DFT results

Q: What does r2SCAN+rVV10 with HSE06 band edges give for interstitial Te in Zn3BeTe4 (space group P-43m)?
A: The transition level above valence band (+1/0) is 0.34 eV, the transition level below conduction band (+1/0) is 2.44 eV, the transition level above valence band (0/-2) is 2.07 eV and the transition level below conduction band (0/-2) is 0.71 eV.

Q: What does r2SCAN meta-GGA give for Sn on Si's site next to interstitial F in diamond cubic Si (space group Fd-3m)?
A: The transition level above valence band (+1/-1) is 0.45 eV.

Task: estimate the r2SCAN+rVV10 with HSE06 band edges result for a sulfur vacancy defect in ordered MoSe1.5S0.5 (space group P3m1).
Answer: transition level above valence band (0/-1) 0.87 eV and transition level below conduction band (0/-1) 0.35 eV

Q: What does r2SCAN with HSE06 band edges give for substitutional chlorine on the carbon site in B4C (space group Cm) (crystallographic site 2a located at 0.57, 0, 0.92) (remark: further charges may be stable)?
A: The transition level above valence band (0/-2) is 3.15 eV and the transition level below conduction band (0/-2) is 0.65 eV.

Q: What does HSE06 hybrid DFT give for a vanadium interstitial in wolframite-type InVO4 (space group P2/c) (remark: further charges may be stable)?
A: The transition level above valence band (+5/+4) is 1.56 eV, the transition level below conduction band (+5/+4) is 1.48 eV, the transition level above valence band (+4/+1) is 1.65 eV and the transition level below conduction band (+4/+1) is 1.38 eV.

Q: What does r2SCAN+rVV10 with HSE06 band edges give for a sulfur-on-antimony antisite in Sb2S3 (space group C2/m) (Wyckoff 4i, at 0.13 0 0.49 in direct coordinates)?
A: The transition level above valence band (+1/-1) is 0.61 eV and the transition level below conduction band (+1/-1) is 1.00 eV.

Task: estimate the r2SCAN+rVV10 with HSE06 band edges result for an arsenic-on-indium antisite in WZ InAs (remark: further charges may be stable).
Answer: transition level above valence band (+2/+1) 0.13 eV and transition level below conduction band (+2/+1) 0.34 eV

Q: What does PBE0 give for C on O's site next to Mg on Si's site in α-quartz SiO2 (space group P3221)?
A: The transition level above valence band (0/-1) is 5.55 eV and the transition level above valence band (-1/-2) is 5.99 eV.

Task: estimate the HSE06 hybrid DFT result for interstitial hydrogen next to a substitutional arsenic impurity in diamond (C) (remark: As_C–H_i(+2) is lower with its parts further apart).
Answer: transition level above valence band (+2/+1) 0.69 eV and transition level below conduction band (+2/+1) 4.62 eV

Q: What does r2SCAN with HSE06 band edges give for substitutional nitrogen on the oxygen site in Cu2WO4 (space group P-1) (Wyckoff 2i, at 0.13 0.66 0.6 in direct coordinates) (remark: further charges may be stable)?
A: The transition level above valence band (0/-1) is 0.52 eV and the transition level below conduction band (0/-1) is 1.82 eV.

Task: estimate the r2SCAN with HSE06 band edges result for an arsenic vacancy defect in ordered ZnSn0.5Si0.5As2 (space group I-4) (remark: further charges may be stable).
Answer: transition level above valence band (0/-1) 0.88 eV and transition level below conduction band (0/-1) 0.49 eV

Task: estimate the DD-RSH-CAM result for an oxygen vacancy defect in In6TeO12 (space group R-3) (site (0.02, 0.22, 0.4), multiplicity 18, Wyckoff letter f) (remark: further charges may be stable).
Answer: transition level above valence band (+2/0) 3.59 eV and transition level below conduction band (+2/0) 0.35 eV